Calculated properties

Calculations on an In atom (with a share of the trapped electrons; neighbours O at 2.13, 2.18 and 2.29 Å; nearest metal Zn at 2.63 Å; 2.85 Å from the defect) at interstitial H (charge -1; as a hydroxyl; nearest metals Ga at 2.3 Å, Zn at 2.4 Å, In at 2.7 Å, Zn at 2.8 Å and In at 2.9 Å) in non-crystalline In–Ga–Zn oxide with [In]:[Ga]:[Zn] = 5:1:3 with r2SCAN (remark: a learned potential made the glass; it may ionize in a larger cell; metals trap two of the electrons, and in HSE06 such forms are almost never as stable as charge +1; includes a lasting rearrangement of the glass) yield a gain of s electrons in the atom's sphere (relative to the same atom without the defect) of 0.21. With CCSD(T)//ωB97X-D3(BJ), we obtain for the gas-phase protolysis InCl2I + HI → InClI2 + HCl (remark: the same calculation in ωB97M-V missed its lab check on activation energies; its basis overbinds saddles with such heavy atoms, so the barrier is probably too low) an activation enthalpy at 298 K (from separated reactants, singlet path) of -18.4 kJ/mol.